DFT results

ordered Sc$_{0.5}$Ga$_{0.5}$N (P3m1, #156) was studied in PET-OMAD-S+D3(BJ) (machine-learned potential), where its volume equals 12 Å³ per atom. Within PBE0@PBE, a 2D slab of ordered W$_{0.5}$Mo$_{0.5}$S$_{2}$ (in-plane ε$_{xx}$ = ε$_{yy}$ = -1%) is found to have an ionization potential of 6.4 eV. Within SCAN, ScGe2SbSe5 (P3m1) is found to have a computed band gap of 0.7 eV. Ga$_{3}$PAs$_{2}$ (P3m1, #156) was studied in MACE-MPA-0 (machine-learned potential), where its lowest optical phonon at the zone centre (negative if imaginary) equals 58.57 cm⁻¹.